DFT results

We ran r2SCAN+rVV10 on a short-circuited metal-insulator-metal stack (metal: Pt(111), insulator: wurtzite Al₀.₆₇Sc₀.₃₃N(0001)) (8 cation planes thick, ordered alloy with zigzag chains of the rarer cation, fcc Pt strained to fit the film, single domain, with 1 N added for each outermost cation at its top interface, polarized away from the top interface, at the interface that the polarization points toward) (remark: not checked against measurements; an interface reacted) and found that its areal density of contacts from the film's Al to the electrode's Pt is 10.9 per nm², its shortest length of contacts from the film's Al to the electrode's Pt is 2.53 Å, its mean length of contacts from the film's Al to the electrode's Pt is 2.71 Å, its areal density of contacts from the film's Sc to the electrode's Pt is 14.5 per nm², its shortest length of contacts from the film's Sc to the electrode's Pt is 2.70 Å and its mean length of contacts from the film's Sc to the electrode's Pt is 3.14 Å.